First-principles data

- MgZnO2 [P3m1], bands: hse06, direction: fastest, kelvin: 300, field: 300, length: 50: ensemble Monte Carlo (on r2SCAN's valleys corrected by HSE06) electron drift velocity under an applied field of 300 kV/cm 1.82 10⁷ cm/s, average carrier energy for electrons under a 300 kV/cm applied field 0.114 eV, average electron transit velocity for the first 50 nm traveled in a 300 kV/cm field 1.75 10⁷ cm/s, electron drift mobility in the field direction from Monte Carlo simulation 300 cm² V⁻¹ s⁻¹